Simulation summary

When hcp-Ru STGB (11-22)[1-100] with V solute (most stable site, one solute atom per 0.95 nm²) is calculated with DFT-r2SCAN, the shortest V-Ru distance from the solute is 2.44 Å, the Bader charge of the V solute is 1.15 e and the Voronoi volume of the V solute is 13.7 Å³.